Simulation summary

Q: What does r2SCAN give for CuCoO2 (P63/mmc)?
A: The magnetization M is 0.00 μB/atom.

Q: What does r2SCAN+rVV10 give for Th8GdPb6NaCl48 (P-3, trigonal) (remark: the magnetic order is undecided)?
A: The magnetization M is 0.11 μB/atom.